Simulation summary

- beta-yttrium pyrosilicate: r²SCAN one-dimensional rms displacement of Y atoms at 298 K 0.069 Å, one-dimensional rms displacement of Si atoms at 298 K 0.064 Å, one-dimensional rms displacement of O atoms at 298 K 0.090 Å
- Na2Mg(SeO4)2·2H2O in P-1: r²SCAN one-dimensional rms displacement of Na atoms at 298 K 0.149 Å, one-dimensional rms displacement of Mg atoms at 298 K 0.097 Å, one-dimensional rms displacement of H atoms at 298 K 0.164 Å, one-dimensional rms displacement of Se atoms at 298 K 0.089 Å, one-dimensional rms displacement of O atoms at 298 K 0.117 Å
- MnCo5Ga4 in P4/mmm: r²SCAN one-dimensional rms displacement of Mn atoms at 298 K 0.061 Å, one-dimensional rms displacement of Co atoms at 298 K 0.067 Å, one-dimensional rms displacement of Ga atoms at 298 K 0.066 Å
- SrGaAlS4 in P4/nbm: r²SCAN one-dimensional rms displacement of Sr atoms at 298 K 0.115 Å, one-dimensional rms displacement of Ga atoms at 298 K 0.099 Å, one-dimensional rms displacement of Al atoms at 298 K 0.096 Å, one-dimensional rms displacement of S atoms at 298 K 0.102 Å